Formula  Symmetry  System  Functional  Result
RhSc2Mg  P4/mmm, no. 123  -  MACE-MPA-0 (machine-learned potential)  formation energy from the elements -0.5 eV atom⁻¹
MoNb4Ti  F-43m, no. 216  lattice fixed to that of TiV4Mo  HSE  isotropic Poisson ratio (VRH) 0.408; polycrystalline longitudinal sound velocity 7.140 km s⁻¹; transverse sound velocity vt of the polycrystalline aggregate 2.819 km s⁻¹; Debye temperature from elastic constants 393.7 K